Calculated properties

When tetragonal RbCdF2Cl (space group P4mm) is calculated with HSE06, the calculated band gap is 5.03 eV.
We ran HSE12s on orthorhombic BaBi2O4 (space group Cmcm) and found that its calculated band gap is 1.81 eV.
When orthorhombic ordered Cd0.75Hg0.25S0.75Te0.25 (space group Pmm2) is calculated with evGW0@r2SCAN, the calculated band gap is 0.95 eV.
When cubic K3TeH (space group Pm-3m) is calculated with HSE06, the calculated band gap is 3.88 eV.
We ran HSE06 on monoclinic Na2HPS4 (space group Cm) and found that its calculated band gap is 3.84 eV.
When monoclinic ordered AgBTe0.5SSe0.5 (space group C2) is calculated with LDA, the calculated band gap is 0.82 eV.
When tetragonal PdPt3 (space group I4/mmm) is calculated with PBEsol+DMFT, the calculated band gap is 0.00 eV.
We ran PBEsol on tetragonal ordered Zr0.5Ti0.5PdSi (space group P-4m2) and found that its calculated band gap is 0.78 eV.